Computed values

r²SCAN run on NaMgAl(SO4)3 (R3c) finished: mean Bader basin volume (Na) = 9.3 Å³, mean Bader basin volume (Mg) = 4.3 Å³, mean Bader basin volume (Al) = 3.3 Å³, mean Bader basin volume (S) = 3.4 Å³, mean Bader basin volume (O) = 15.7 Å³
r²SCAN run on CaScZrPt2 (I-4m2, tetragonal) finished: mean Bader basin volume (Ca) = 15.3 Å³, mean Bader basin volume (Sc) = 11.8 Å³, mean Bader basin volume (Zr) = 16.6 Å³, mean Bader basin volume (Pt) = 35.0 Å³